DFT results

Q: What does the static χ⁽²⁾, static, by perturbation theory give for KHCO3 [P21/c]?
A: The largest static d for like polarisations is 0.00 pm/V and the powder-averaged static d is 0.00 pm/V.